Calculated properties

## Mg₄Rh₇As₆ [Im3̄m, #229]
r2SCAN results
magnetization M: 0.0 μB per atom

## NpFe₄P₁₂ [Im3̄, #204]
r2SCAN results
E_form: -0.6 eV/atom

## GdVO₄ [I4₁/amd, #141]
r2SCAN results
E_form: -3.3 eV/atom

## MnSe [P3̄m1, #164]
r²SCAN+rVV10 results
maximum local magnetic moment: 4.19 μB
net magnetization: 0.00 T
lowest energy among non-FM spin configurations, referenced to FM: -139 meV per magnetic atom